Simulation summary

At the HSE06 level, tetragonal SiS2 shows a theoretical energy gap of 4.23 eV.
At the r²SCAN+D4 level, trigonal ordered InP0.5Sb0.5 [P3m1, no. 156] (remark: doubtful: it includes the strain energy of another functional's geometry) shows an E_f of -0.22 eV atom⁻¹.